{"compound": "LuScS₂Br₂", "system": "Te replacing Br (next to 2 Lu) in a sheet, 1 out of 12", "method": "hybrid DFT (HSE06)", "remark": "doubtful", "electron affinity [eV]": 5.4}
{"compound": "Nb₃Co", "space_group": "Pm3̄n, No. 223", "method": "DFT (r2SCAN)", "compression modulus [GPa]": 203}
{"compound": "Hf₂ZrS₂Se₄", "space_group": "C2/m, No. 12", "method": "rVV10", "remark": "without LO-TO splitting", "maximum zone-center phonon frequency (no LO-TO splitting) [cm^-1]": 294}
{"compound": "In₂B₂As₃Sb", "space_group": "P1, No. 1", "method": "DFT (r2SCAN)", "R(589 nm) [%]": 38.87, "index of refraction n for 589 nm light": 4.128, "extinction coefficient at 589 nm": 0.846, "index of refraction n for 193 nm light": 1.247, "extinction coefficient at 193 nm": 2.560}
{"compound": "BaZn3P3", "space_group": "Pm-3n", "method": "DFT (r2SCAN)", "DOS within ~0.4 eV of E_F [states/eV per atom]": 0.173}
{"compound": "Sr₅N₂S₂", "space_group": "C2/m, No. 12", "method": "PET-MAD-S 1.6 (machine-learned potential)", "volume per atom [Å³/atom]": 25}
{"compound": "ScInS₂", "system": "(112̄0) thin film, thickness t ≈ 7 Å (ordered-cell indices), O substitution at the outermost S sites", "method": "DFT (r2SCAN)", "theoretical E_g [eV]": 1.5}
{"compound": "LaAg₂Zn₂", "space_group": "I4/mmm, No. 139", "method": "HSE12s", "theoretical E_g [eV]": 0.0}
{"compound": "Ca₅Ga", "space_group": "P4/mmm, No. 123", "method": "DFT-PBEsol", "compression modulus [GPa]": 23}
{"compound": "ordered TaW₀.₇₅Mo₀.₂₅", "space_group": "Pmmm, No. 47", "system": "Nb replacing Ta (next to 4 Mo and 4 W), 1 out of 16", "method": "hybrid DFT (HSE06)", "DOS within ~0.4 eV of E_F [states/eV per atom]": 0.655}
{"compound": "MgAg₄Al₂", "space_group": "R3̄m, No. 166", "system": "Sn replacing Mg, 1 out of 4", "method": "OFR2", "DOS within ~0.4 eV of E_F [states/eV per atom]": 0.321}
{"compound": "Ti₅MoCu₂", "space_group": "I4/mmm, No. 139", "system": "neutral Ti monovacancy (next to 2 Cu, 4 Mo and 8 Ti), periodic cell with 32 atoms", "method": "DFT (r2SCAN)", "avg. 1NN radial relaxation around the defect (+ outward, − inward) [angstrom]": -0.060, "maximum change in position of a host atom [angstrom]": 0.124}
{"compound": "Pd₃In(311) surface", "space_group": "Pm3̄m, No. 221", "system": "slab thickness = 7.2 Å", "method": "vdW-DF-C09", "DOS within ~0.2 eV of E_F [states/eV per atom]": 0.768}
{"compound": "RbK₂P", "space_group": "Fm3̄m, No. 225", "method": "HISS", "theoretical E_g [eV]": 1.9}
{"compound": "YRh₂GaSi", "space_group": "P4/nmm, No. 129", "method": "DFT (r2SCAN)", "unit cell dimension a [angstrom]": 4.085, "lattice constant c [angstrom]": 10.14, "ρ [g/cc]": 7.702, "mean NN distance [angstrom]": 2.537, "minimum atomic pair distance r_min [angstrom]": 2.340}
{"compound": "rock-salt GaN(110) surface", "space_group": "Fm3̄m, No. 225", "system": "slab thickness = 7.5 Å", "measured": "bulk GaN (wurtzite, P63mc): band gap 3.44 eV (300 K)", "method": "optB88-vdW", "theoretical E_g [eV]": 0.0}